Computed values

monoclinic FeNi$_3$B$_4$ in #8 / PBEsol / a-axis length 5.770 Å / b-axis length 5.960 Å / c lattice constant 3.901 Å / density ρ 7.332 g/cc / mean nearest-neighbour distance 1.932 Å / cell angle beta (conventional cell) 111.7 deg
monoclinic tellurium in #12 / PBEsol / a-axis length 7.528 Å / b-axis length 4.347 Å / c lattice constant 5.726 Å / density ρ 6.784 g/cc / mean nearest-neighbour distance 3.101 Å / cell angle beta (conventional cell) 90.05 deg; vs measured: Te (hexagonal (trigonal symmetry), P3121): density 6.24 g/cm³ (298 K)
ZnIn2SnO6 in P-6m2 / r2SCAN / a-axis length 3.524 Å / c lattice constant 11.86 Å / density ρ 6.637 g/cc / mean nearest-neighbour distance 2.040 Å
cubic Ti$_2$MgS$_4$ in #227, at 9 gigapascals / PBEsol / a-axis length 9.916 Å / density ρ 3.383 g/cc / mean nearest-neighbour distance 2.320 Å / ⟨d$_{NN}$⟩ (Mg site, 4-fold coordination) 2.288 Å
rhombohedral TaNb$_2$WCo$_8$ in #160, magnetic ordering: ferromagnetic / PBE / a-axis length 4.733 Å / c lattice constant 23.21 Å / density ρ 11.30 g/cc / mean nearest-neighbour distance 2.485 Å
ilmenite-type manganese metagermanate in #148, (0001)-plane biaxial strain: +0.8% / PBEsol / a-axis length 5.050 Å / c lattice constant 14.21 Å / density ρ 5.572 g/cc / mean nearest-neighbour distance 1.927 Å / min. Ge–1NN distance 1.890 Å / largest Ge–ligand distance in the first coordination shell 1.959 Å; vs measured: unstrained MnGeO3 (ilmenite, R-3): a = 5.015, c = 14.331 Å; unstrained MnGeO3 (orthopyroxene (enstatite type), Pbca): density 4.777 g/cm³ (X-ray lattice constants)
tetragonal platinum monosulfide in #131, (001)-plane biaxial strain: +0.75% / PBEsol / a-axis length 3.501 Å / c lattice constant 6.029 Å / density ρ 10.21 g/cc / mean nearest-neighbour distance 2.310 Å / min. Pt–1NN distance 2.310 Å / largest Pt–ligand distance in the first coordination shell 2.310 Å; vs measured: unstrained PtS (P42/mmc): density 10.04 g/cm³ (300 K); unstrained PtS (tetragonal, P42/mmc): a = 3.48, c = 6.11 Å (X-ray diffraction)
rhombohedral SnSi$_4$C$_3$Ge$_2$ in #160 / rev-vdW-DF2 / a-axis length 3.138 Å / c lattice constant 52.52 Å / density ρ 4.588 g/cc / mean nearest-neighbour distance 2.101 Å